{"formula": "YO4N", "sg": "Pcca", "xc": "r2SCAN+rVV10", "out-of-plane distance between a layer's outermost nuclei [angstrom]": 9.01, "bulk interlayer spacing [angstrom]": 9.19, "nearest atom-pair distance across the interlayer gap [angstrom]": 2.74}